First-principles data

HSE03 gives a slab model of the (101̄0) surface of GdPdSb (thickness ~8 Å, Au replacing the outermost Pd atoms) a workfunction of 4.65 eV.